First-principles data

fluorinated (-111) facet of m-HfO₂ carrying 18.3 F per square nanometre, ligand transfer F* + Htfac → tfac* + HF (tfac = trifluoroacetylacetonate), which hands tfac to a top Hf atom (originally bonded to 5 F and 3 O), lateral cell area of 1.31 nm²; HSE06-D3(BJ)//r2SCAN+rVV10 (remark: r2SCAN+rVV10 missed its lab check on barriers; includes a rearrangement after desorption; the barrier may be largely the molecule's release from another site; the starting site has a lower form; the surface is metastable, as it has a lower form); overall barrier including desorption (largest rise from any state to a later one) 1.61 eV
hydroxylated ZrO₂ (monoclinic) (001), 7.5 bridging OH/nm^2, reaction O-Hf(NMe2)3* + H2O → O-Hf(NMe2)2(OH)* + HNMe2 (co-reactant's ligand exchange; following O-H* + Hf(NMe2)4 → O-Hf(NMe2)3* + HNMe2; the grafted Hf is bonded to two O and one OH of the surface), 1.07 nm² slab cell; r2SCAN+rVV10 (remark: this method missed its lab check on barriers; the path ends above the lowest product, and the step's own rise may be far lower); overall energy barrier including desorption (largest rise from any state to a later one) 1.06 eV
inward diffusion of F at the W(110) surface, the most weakly bound atom of an adsorbed layer of 10.5 F atoms/nm² (6 per cell), with the others left on the surface, from its most stable site on the surface to that up to 2.15 Å deep; BEEF-vdW on rescaled rev-vdW-DF2 geometries (remark: not checked against measurements; the saddle leads to a state with another adatom moved); overall barrier height excluding zero-point energy 5.28 eV
diffusion of H toward the bulk at the Si/Ti-terminated TiSi(210) surface, axes b < c < a, 1.0 H atoms/nm², from its most stable site up to 2.15 Å deep to that 2.15 to 4.3 Å deep; rev-vdW-DF2 (remark: not checked against measurements); overall barrier height excluding zero-point energy 0.90 eV; change in the energy barrier on including zero-point energy 0 eV; preexponential factor A at 300 °C 1.1e+13 s⁻¹
diffusion of H toward the bulk at the stepped Rh(211) surface, adsorbed hydrogen at 9.9 atoms per nm² (7 per cell), only the most loosely bound atom below the surface, moving from its most favorable site at most 2.15 Å deep to the most favorable one between 2.15 and 4.3 Å deep; rev-vdW-DF2 (remark: not checked against measurements); overall barrier height excluding zero-point energy 0.48 eV; change in the energy barrier on including zero-point energy 0.06 eV; preexponential factor A at 300 °C 7.1e+12 s⁻¹
Si(110) with a single hydrogen atom chemisorbed on each first-layer silicon atom, etch step (*Si)(*SiH)2Si• + Cl2(g) → (*Si)(*SiH)2SiCl + Cl(g) (the dangling bond taking Cl from Cl2), periodic slab with a lateral area of 1.25 nm²; RPBE//r2SCAN+rVV10 (remark: r2SCAN+rVV10 missed its lab check on barriers; no saddle was found; other bonds change too; semilocal DFT tends to lower or remove radicals' barriers; the barrier from the intact adsorbed state is unknown); overall energy barrier (largest increase from any state to a subsequent one, including desorption) 1.47 eV
C in-diffusion at the Si/Ti-terminated C54-TiSi₂(131) surface, a < b < c convention, 1.4 C nm⁻², incorporation from the most stable surface site into the most stable subsurface site at depth ≤ 2.15 Å; rev-vdW-DF2 (remark: not checked against measurements; the highest saddle may be that of a move along the surface; the saddle leads to a state with a displaced host atom); overall barrier height excluding zero-point energy 0.57 eV
amorphous Ta2O5 with 4.7 OH per nm², etch step *Ta + *OH + HBr(g) → *Ta-Br + H2O(g) (HBr turning OH into H2O), at a site with one Ta that starts bonded to O at 1.86, O at 1.90, O at 1.93, O at 1.97, O at 2.16 and O at 2.17 Å, 1.27 nm² cell; HSE06-D3(BJ)//r2SCAN+rVV10 (remark: not checked against measurements; a barrierless path may exist; a better way to the gas may need less; a higher saddle may lie on the way; one patch of a glass that a learned potential made; the saddle covers only a later part of the step; the surface is metastable, as it has a lower form); overall energy barrier (largest increase from any state to a subsequent one, including desorption) 0.45 eV
BaF2(111), ligand transfer F* + BCl3 → Cl* + BFCl2, which hands Cl to a top Ba atom (originally bonded to 7 F), 1.48 nm² cell; ωB97M-V//r2SCAN+rVV10 (remark: r2SCAN+rVV10 missed its lab check on barriers; a lower path may exist; a more strongly bound state lies off this path; the saddle may be that of another motion); overall barrier including desorption (largest rise from any state to a later one) 0.78 eV
hydroxylated anatase TiO₂(001), OH_t density = 4.7 nm⁻² (t = terminal), reaction O-H* + Si2Cl6 → O-Si(SiCl3)Cl2* + HCl (first ligand exchange; SiCl3 = trichlorosilyl), 1.28 nm² slab cell; rev-vdW-DF2//r2SCAN+rVV10 (remark: r2SCAN+rVV10 missed its lab check on barriers; other bonds change too; the path ends above the lowest product, and the step's own rise may be far lower; the saddle may be that of another motion); overall energy barrier including desorption (largest rise from any state to a later one) 0.46 eV
outward hopping of F atoms at the NiSi(111) surface with Ni/Si termination, b shortest, c longest (b < a < c), F layer of 5.2 nm⁻², 4 per cell, least tightly bound atom from its most stable site at depth ≤ 2.15 Å to its most stable site on the surface, with the others still on the surface; BEEF-vdW on rescaled rev-vdW-DF2 geometries (remark: not checked against measurements; metastable, as a structure with another adatom moved lies lower; a whole plane shifted sideways, so it may depend on the slab's size; the saddle leads to a state with another adatom moved); overall barrier height excluding zero-point energy 0.22 eV
inward transport of atomic fluorine at the PtSi (011) facet terminated by silicon, lattice setting b < a < c, 1.3 × 10¹⁴ F atoms/cm², initial state the most stable site at depth ≤ 2.37 Å, final state the most stable site at depth 2.37–4.73 Å; r2SCAN+rVV10 on rescaled rev-vdW-DF2 geometries (remark: not checked against measurements); overall barrier height excluding zero-point energy 2.08 eV